| Formula | Space group | System | Method | Remark | Result |
|---|---|---|---|---|---|
| C | Fd-3m, #227 | C_{i}-Sn_{C} associate, q = +1, point group Cs | RPBE at r2SCAN's lattice | the defect has a further local mode, which wasn't calculated | average distance between the defect C atom and 2 neighboring C atoms 1.331 Å |
| 4H-SiC | P63mc, #186 | C_{i}-Al_{Si} associate, 4H polytype, charge state +3, point group Cs | HSE06 at r2SCAN's lattice | further local modes may be missing | average distance between the defect C atom and 2 neighboring C atoms 1.324 Å; average distance between the defect Al atom and 2 neighboring C atoms 1.869 Å |